We ran PET-MAD-S 1.6+D3(BJ) (machine-learned potential) on rhombohedral Cd₇S₅Se₂ (space group R3m) and found that its formation enthalpy is -0.8 eV per atom. We ran DFT (PBEsol) on hexagonal SnZr₂O₃ (space group P6̄m2) and found that its formation enthalpy is -2.2 eV per atom. When rhombohedral MoV₂NbS₆ (space group R3) is calculated with DFT (PBEsol), the formation enthalpy is -1.0 eV per atom. We ran rVV10 on trigonal Pt₃TiSe₄Te₄ (space group P3m1) (remark: doubtful: it includes the strain energy of another functional's geometry) and found that its formation enthalpy is -0.4 eV per atom. When Y4As2Te3 (space group P-6m2) is calculated with DFT-LDA, the formation enthalpy is -1.0 eV per atom. When Zr4C3N (space group Pm-3m) is calculated with MACE-MPA-0 (machine-learned potential), the formation enthalpy is -1.1 eV per atom. We ran DFT-LDA on orthorhombic PbAu₂P₂ (space group Cmcm) (remark: doubtful: it includes the strain energy of another functional's geometry) and found that its formation enthalpy is -0.1 eV per atom. We ran r2SCAN meta-GGA on tetragonal Zr₂BiKO₆ (space group P4/mmm) and found that its formation enthalpy is -2.8 eV per atom.